Simulation summary

compound; symmetry; case; functional; result
orthorhombic CaHfO₃; -; -; r2SCAN with independent particles and HSE06's gap; "Abbe no. 45.2; polarization anisotropy of the absorption onset 0.12 eV; IPA optical dielectric constant 3.82; maximum theoretical power conversion efficiency (PCE) of a solar absorber layer 500 nm thick 0.0 %; absorption coefficient at 589 nm 0.00 per μm"
LiTi3O6; C2/m; (110) surface; r²SCAN; workfunction 3.67 eV
tetragonal GeO₄Ti; I4₁md; -; r²SCAN; formation energy per atom -2.52 eV atom⁻¹
WC-type HfS; P6̄m2; -; r²SCAN; "volumetric mass density 10.22 g/cm3; formation energy ΔEcp relative to the most competing phases -152 meV/atom; total density of states (TDOS) at EF 0.055 per eV per atom"